First-principles data

1. C10H10AuN2Te8 (P-1): r2SCAN+D3(BJ) heat of formation 0.21 eV/atom
2. intermetallic CoIrAgCu (Pmm2): r²SCAN heat of formation 0.29 eV/atom
3. VCrB4 (vanadium chromium boride) (Pmma): RPA@PBEsol (remark: doubtful: it includes the strain energy of another functional's geometry) heat of formation -0.51 eV/atom
4. intermetallic ScAl2 (P6/mmm): LDA heat of formation -0.50 eV/atom; vs measured: ScAl2 (Fd-3m): formation enthalpy -141.6 kJ/mol (reaction calorimetry)
5. LiBaYICl5 (P1): SCAN (remark: doubtful: it includes the strain energy of another functional's geometry) heat of formation -2.48 eV/atom
6. KScS2 (potassium scandium sulfide) (P6_3/mmc): r²SCAN heat of formation -2.06 eV/atom
7. CoCrF6 (cobalt chromium fluoride) (R-3): r²SCAN heat of formation -2.61 eV/atom
8. Li2TiBr6 (lithium titanium bromide) (P-31m): HSE06+D3(BJ) (remark: doubtful: it includes the strain energy of another functional's geometry) heat of formation -1.67 eV/atom
9. MoAl5 (R32): rev-vdW-DF2 (remark: doubtful: it includes the strain energy of another functional's geometry) heat of formation -0.22 eV/atom
10. ordered Cd0.25Mg0.5Zn0.25S (P3m1), P3m1 order with 10% unlike pairs: SevenNet-l3i5 (machine-learned potential) heat of formation -1.06 eV/atom
11. C2Cl4N3Bi (Cmcm): r²SCAN (remark: doubtful: it includes the strain energy of another functional's geometry) heat of formation 0.06 eV/atom
12. HgZn5S4Te2 (R3): vdW-DF-cx heat of formation -0.65 eV/atom